{"formula": "MgZrPdAg", "sg": "F-43m", "xc": "LDA", "electronic density of states near the Fermi level (within about 0.2 eV) [states/eV per atom]": 0.751, "Fermi-surface average of vF [10⁵ m/s]": 4.085}
{"formula": "ZrIr₂As₂", "sg": "I4/mmm", "case": "fixed ZrCo₂As₂ cell", "xc": "TPSS", "electronic density of states near the Fermi level (within about 0.2 eV) [states/eV per atom]": 0.669}
{"formula": "Ba2TiMnSe6", "sg": "P-3m1", "case": "+0.75% biaxial strain in the (0001) plane", "xc": "SCAN", "remark": "not the ground state", "electronic density of states near the Fermi level (within about 0.2 eV) [states/eV per atom]": 0.197, "spin polarisation in the vicinity of the Fermi level [%]": 35.76, "maximum site-projected spin moment [Bohr magnetons]": 3.250}
{"formula": "silicon disulfide", "sg": "P6₃22", "xc": "r²SCAN", "density [g/cm³]": 1.814, "mean nearest-neighbor separation [Å]": 2.121, "a [Å]": 5.939, "length of lattice vector c [Å]": 11.05, "mean bond length between the S site and its 2 nearest neighbours [Å]": 2.128, "measured": "SiS2 (orthorhombic, Ibam): density 2.02 g/cm³"}
{"formula": "BeMg₃Te₂S₂", "sg": "Cm", "xc": "PBEsol", "enthalpy of formation [eV per atom]": -0.9}
{"formula": "Sc3As2S", "sg": "Immm", "case": "at 10 GPa", "xc": "PBEsol", "remark": "without LO-TO splitting", "maximum zone-center phonon frequency (no LO-TO splitting) [cm^-1]": 346}
{"formula": "Ca₂RhAgGa", "sg": "Imm2", "xc": "HSE06", "bulk elastic modulus [GPa]": 58}
{"formula": "Mg₄TaNbN₆", "sg": "Cm", "case": "under 10 GPa pressure", "xc": "DD-RSH-CAM", "theoretical lowest direct bandgap [eV]": 3.349}
{"formula": "Ba₃SrCu₄Sb₄", "sg": "C2/m", "xc": "SevenNet-l3i5 (machine-learned potential)", "Voigt–Reuss–Hill shear modulus [GPa]": 19.57, "VRH Young's modulus [GPa]": 50.87, "highest Gamma-point phonon wavenumber of the calculated cell [cm^-1]": 140.3, "mixing energy relative to BaCuSb and SrCuSb in the P63/mmc structure [meV per atom]": 1.159, "Poisson's ratio (Hill)": 0.300, "aggregate compressional wave velocity VP [km/s]": 3.388}
{"formula": "chlorogermane", "sg": "Cmc2₁", "case": "under 6 GPa pressure", "xc": "TASK", "theoretical lowest direct bandgap [eV]": 6.282}
{"formula": "HfTiZnIn", "sg": "P4mm", "xc": "HSE03", "electronic density of states near the Fermi level (within about 0.2 eV) [states/eV per atom]": 0.875, "Fermi-surface average of vF [10⁵ m/s]": 2.835}
{"formula": "BaWF₆", "sg": "R-3m", "xc": "r2SCAN+SOC", "remark": "doubtful: a missing or small moment may come from starting with too little spin, or none", "cell volume per atom [Å3/atom]": 15}
{"formula": "FrOsF6", "sg": "R-3m", "xc": "optB86b-vdW+SOC", "maximum site-projected spin moment [Bohr magnetons]": 2.027, "maximum absolute site-resolved orbital moment m_orb [Bohr magnetons]": 0.149}
{"formula": "ZrAlGe", "sg": "P-62m", "xc": "r²SCAN", "enthalpy of formation [eV per atom]": -0.5}
{"formula": "Zn3In3AsP2Te3", "sg": "Cm", "xc": "BLYP+D3", "remark": "doubtful: it includes the strain energy of another functional's geometry", "mixing energy relative to ZnInAsTe and ZnInPTe in the R3m structure [meV per atom]": -0.492}
{"formula": "Al₂GeO₅", "sg": "Cmcm", "xc": "r²SCAN", "remark": "without LO-TO splitting", "maximum zone-center phonon frequency (no LO-TO splitting) [cm^-1]": 922}
{"formula": "Mn2GaGe", "sg": "Fm-3m", "xc": "PBEsol", "softest optical mode frequency at q = 0 (negative if unstable) [cm^-1]": 173.6}
{"formula": "Sr2Rh", "sg": "Fm-3m", "xc": "LDA", "enthalpy of formation [eV per atom]": -0.1}
{"formula": "CoAsO4", "sg": "C2/m", "xc": "r2SCAN+D3(BJ)", "softest optical mode frequency at q = 0 (negative if unstable) [cm^-1]": 242.0}
{"formula": "Ga₂SSe₂", "sg": "I4₁md", "xc": "r2SCAN+rVV10", "enthalpy of formation [eV per atom]": -0.7}
{"formula": "YNbS4", "sg": "C2/c", "xc": "MACE-MPA-0 (machine-learned potential)", "enthalpy of formation [eV per atom]": -1.3}
{"formula": "BaCu₂InS₄", "sg": "I222", "xc": "HISS", "electronic density of states near the Fermi level (within about 0.2 eV) [states/eV per atom]": 0.346}
{"formula": "Co₈RhPt", "sg": "P4/m", "xc": "HSE06", "cell volume per atom [Å3/atom]": 13}
{"formula": "TaWSe₂Te₂", "sg": "P3m1", "xc": "r2SCAN+rVV10", "cell volume per atom [Å3/atom]": 24}